Simulation summary

[r2SCAN-L] Rb3ClBr2 (space group No. 164): electron effective mass = 0.41 m_0
[HSE06] NiCu4Pt2Rh (space group No. 139): calculated band-gap energy = 0.00 eV
[PBEsol+DMFT] MoGe2 (space group P6222), +0.75% biaxial strain in the (0001) plane: highest long-lived on-site d-electron moment in the paramagnetic (PM) phase = 0.025 μB, largest instantaneous d-electron local moment = 1.730 μB, mass enhancement m*/m = 1.077
[rVV10] NpSi2 (space group C2/c): total magnetic moment per atom = 0.00 Bohr magnetons per atom